formula; space group; case; functional; remark; result
alpha-Al2O3; R-3c; interstitial Ta, charge -1, spin 1, about C1 symmetry, nucleus: Al with 4 O at 1.81 to 1.91 Å, 2.34 Å from the atom with the most spin; PBEsol on HSE06 geometries; "this charge is never the stable one; the ground state is unsure; the isotropic part lacks core polarization"; "²⁷Al isotropic hyperfine coupling constant -24.9 MHz; ²⁷Al anisotropic hyperfine constant b (A∥ = a + 2b) -1.05 MHz"
bare TiO2(110) in the rutile structure; -; ordered monolayer of the thiol C6HF5S (R-SH → RS* + H*, R = pentafluorophenyl, H* on a surface anion), 3.49 molecules per nm², 2 per cell; optB88-vdW on rev-vdW-DF2 geometries; "this kind of calculation missed its lab check; sensitive to the slab's thickness; such changes were mostly too negative; not every molecule is bonded to the surface; protons moved, so the layer isn't quite the equation's product"; work function shift ΔΦ on coating (vacuum-level step, excluding band bending) 0.70 eV
FSG (SiOF) with 7 at.% F (modeled as Si36F8O68); -; reaction Si-O + HBr → Si-Br + H-O of one molecule with one Si-O bond, at one 1.63 Å bond picked for a low product, with the attacked Si bonded to 4 O, and the leaving O to 2 Si at an angle of 128° to the bond; r2SCAN on r2SCAN+rVV10 geometries; "the same calculation in r2SCAN+rVV10 missed its lab check on reaction energies; the glass is a bond-switching model"; reaction energy ΔE referenced to the isolated molecule and the bare glass, negative if favorable 0.09 eV
amorphous In-Ga mixed oxide with a molar In-to-Ga ratio of 2:1; -; "O atom (bonded to 2 In and 1 Ga; 3.05 Å from the defect) at an O vacancy holding two H (charge +2; as one H on metal and a hydroxyl; the missing O was bonded to 4 In; nearest metals In at 2.1 Å, In at 2.2 Å, In at 2.5 Å, In at 2.6 Å and Ga at 3.6 Å)"; HSE06 on r2SCAN geometries; "such values missed their lab check; a learned potential made the glass"; ¹⁷O QCC (C_Q) -4.43 MHz
YF3(010); -; reaction Y* + 3 F* + 2 HBr(g) → Y vacancy + YFBr2(g) + 2 HF(g) at a top Y atom (originally bonded to 8 F), 1.66 nm² cell; rev-vdW-DF2//r2SCAN+rVV10; r2SCAN+rVV10 missed its lab check on which materials etch; overall energy of reaction per atom etched 5.70 eV
N adsorbed on clean Rh(100), coverage 7.0 nm⁻²; -; 1.15 nm² cell; RPBE//r2SCAN+rVV10; "r2SCAN+rVV10 missed its lab check on level shifts; r2SCAN+rVV10's magnetism here may be an artefact"; "work function Φ 5.15 eV; Φ(modified) − Φ(unmodified) 0.23 eV"
WC; P-6m2; V_W–Cl complex, Cl next to 5 W and 5 C, host C displaced off the lattice sites, including the vacancy's formation, Cl taken from Cl2 gas, removed W referred to the pure element; r²SCAN; not checked against measurements; "dissolution energy neglecting zero-point vibrations 8.38 eV; solution energy E_sol including zero-point energy 8.43 eV"
adsorbate-free cubic-phase TaN(100) with structural distortion; -; "O atom (bonded to C, and to Ta of the surface; O-C 1.20 Å, O-surface Ta 2.28 Å; one of 2 alike) of intact adsorbed W(CO)6, coverage 0.65 per nm²"; PBEsol ΔSCF on r2SCAN+rVV10 geometries; "its lab check passed, but had no case like this; the thin slab distorts; the surface is metastable, as it has a lower form; a lower magnetic state wasn't used; the slab is probably too thin, so it may be 0.4 eV off"; O 1s binding energy (referenced to the Fermi level, calibrated to one measured line) 532.83 eV